Calculated properties

Calculations on orthorhombic Cs₄Np₂O₉Rb₂ (space group #65) with r2SCAN yield a magnetization M of 0.00 μ_B/atom.

With TASK, we obtain for monoclinic BeCa₃N₄Si (space group #5) a computed difference between the minimum direct gap and the fundamental gap with the TASK functional of 0.01 eV.